crystal  symmetry  case  method  remark  substitution energy [eV]
orthorhombic Ta2O5  Cmmm  Ir dopant on a Ta site, 1 in 8  SevenNet-l3i5 (machine-learned potential)  -  8.47
cubic WCrMn4  F-43m  Ni dopant on a Cr site, 1 in 4  r²SCAN  -  -0.38
cubic BaCaZnIn  F-43m  Hf dopant on a Ca site, 1 in 8  PET-OMat-S (machine-learned potential)  -  1.60
rhombohedral TiIr3O8  R-3  F dopant on an O site (next to 3 Ir), 1 in 16  optB88-vdW  doubtful: it includes the strain energy of another functional's geometry  0.37
Ta3W13  Amm2  Hf substituting for Ta (next to 2 Ta and 6 W), 1 in 6  HSE  -  0.77
tetragonal LaAg3Al  I4mm  In dopant on an Al site, 1 in 5  GGA-PBEsol  -  0.25
Nb3Au2  I4/mmm  Sb substituting for Au, 1 in 10  SG4  -  0.37
rhombohedral Hf2Te3  R-3  Br dopant on a Te site, 1 in 18  HSE  doubtful: it includes the strain energy of another functional's geometry  0.44
La4GaSn3  Pmm2  Pb substituting for Ga, 1 in 4  HSE  -  -0.21
M'-type GdTaO4  -  Ge dopant on a Ta site, 1 in 4  r²SCAN  -  7.12
Cs3PtH5  P4/mbm  K substituting for Cs (14-fold site), 1 in 12  LDA  doubtful: it includes the strain energy of another functional's geometry  0.31
triclinic Hf3Ni4As4  P1  Sn dopant on an As site (site 1 of 4), 1 in 12  r²SCAN+SOC  doubtful: it includes the strain energy of another functional's geometry  1.34
rhombohedral Ir3Te8  -  Se dopant on a Te site (4-fold site), 1 in 32  GGA-PBEsol  -  0.19
Ti8O15  P-1  N substituting for O (site 14 of 15), 1 in 30  GGA-PBEsol  doubtful  2.96
CuCoAs  P4/nmm  Bi substituting for As, 1 in 8  HSE  doubtful: it includes the strain energy of another functional's geometry  1.09
CaSiO3-walstromite  -  Sn dopant on a Si site (site 1 of 3), 1 in 6  r²SCAN+rVV10  -  5.35
ScAg5  P4/mmm  Cu substituting for Ag (next to 10 Ag), 1 in 20  r²SCAN  -  0.40
hexagonal ZrS2  P6_3mc  Y dopant on a Zr site, 1 in 8  HSE06+D3(BJ)  doubtful: it includes the strain energy of another functional's geometry  0.82
LiNbO3-type ZnSnO3  R3c  Re dopant on a Sn site, 1 in 8  GGA-PBEsol  -  1.95
rhombohedral Ag3SbSe3  R-3  As dopant on a Sb site, 1 in 4  SCAN+rVV10  doubtful: it includes the strain energy of another functional's geometry  0.70
stannite-type Cu2HgSnSe4  -  Pb dopant on a Sn site, 1 in 5  r²SCAN  -  0.49
hexagonal LuIr3B2  P6/mmm  Sr dopant on a Lu site, 1 in 6  r²SCAN  -  1.43
NaHgPO4  Cmcm  As substituting for O (site 2 of 2), 1 in 16  GAM  doubtful: it includes the strain energy of another functional's geometry  4.29
monoclinic YSc2In3Te6  C2/m  Sb dopant on a Te site (site 1 of 2), 1 in 18  SevenNet-0 (machine-learned potential)  -  0.85
orthorhombic MgLa2Zn3Al4  C222  Ga dopant on an Al site (site 1 of 3), 1 in 12  r²SCAN  -  -0.08
HfZr6C2N5  Imm2  P substituting for N (site 4 of 5), 1 in 10  GGA-PBEsol  doubtful: two programs disagree under PBEsol  2.87
chalcopyrite CdGeP2  I-42d  Na dopant on a Cd site, 1 in 10  r²SCAN+D3(BJ)  -  1.01
monoclinic NaNiSO4F  C2/c  Li dopant on a Na site, 1 in 4  r²SCAN  not the ground state  0.05
tetragonal Mn5NiS8  I-4m2  Co dopant on a Mn site (6-fold site), 1 in 10  r²SCAN  doubtful: it includes the strain energy of another functional's geometry  0.65
wurtzite GaAs  -  Li dopant on a Ga site, 1 in 18  GGA-PBEsol  doubtful  1.02
rhombohedral ZnGeSn2O6  R3  In dopant on a Ge site, 1 in 4  GGA-PBEsol  -  -1.10
tetragonal NbRh2Pt  P4/mmm  vanadium dopant on a Nb site, 1 in 8  HSE  -  1.08